| crystal | system | method | remark | intrinsic coercive field for forward switching, from the steepest slope of the energy path [MV/cm] | Ec,int from the path's maximum slope, backward direction [MV/cm] |
|---|---|---|---|---|---|
| Tm-substituted polar orthorhombic HfO2 with Tm on 12.5% of cation sites and 3.12% of the O sites vacant to compensate it | stress-free, one quasi-random Hf28Tm4O62 cell, uniform polarization reversal with the polar and spacer layers swapping roles | DFT-LDA | the same calculation in r2SCAN+rVV10 missed its lab check; real films switch at far lower fields | 8.0 | 3.9 |
| polar orthorhombic (Pca21) ZrO2 with Sc on 3.12% of the cation sites and Cl on 1.56% of the anion sites | stress-free, one quasi-random Zr31ScO63Cl cell, uniform polarization reversal with the polar and spacer layers swapping roles | r²SCAN | the same calculation in r2SCAN+rVV10 missed its lab check; another path to the same state is lower; real films switch at far lower fields | 11.1 | 8.2 |
| Eu-substituted polar orthorhombic HfO2 with Eu on 6.25% of cation sites and 1.56% of the O sites vacant to compensate it | stress-free, one quasi-random Hf30Eu2O63 cell, uniform polarization reversal through the tetragonal structure | GGA-PBEsol | the same calculation in r2SCAN+rVV10 missed its lab check; the tetragonal structure is distorted; real films switch at far lower fields | 15.4 | 11.2 |
| polar orthorhombic (Pca21) ZrO2 with Sr on 3.12% of the cation sites and Nb on 6.25% of the cation sites | stress-free, one quasi-random Zr29Nb2SrO64 cell, uniform polarization reversal with oxygen crossing the cation planes, through Pbcm | DFT-LDA | the same calculation in r2SCAN+rVV10 missed its lab check; real films switch at far lower fields | 15.1 | 15.4 |
| Sc-substituted polar orthorhombic HfO2 with Sc on 6.25% of cation sites and 1.56% of the O sites vacant to compensate it | (001) film at +1% biaxial strain, one quasi-random Hf30Sc2O63 cell, uniform polarization reversal with the polar and spacer layers swapping roles | r2SCAN+rVV10 | this method missed its lab check; real films switch at far lower fields | 25.6 | 25.8 |
| wurtzite AlN with Si on 2.08% of the cation sites and C on 2.08% of the anion sites | stress-free, one quasi-random Al47SiCN47 cell, uniform polarization reversal through the layered hexagonal structure | GGA-PBEsol | the same calculation in r2SCAN+rVV10 missed its lab check; real films switch at far lower fields | 27.9 | 28.0 |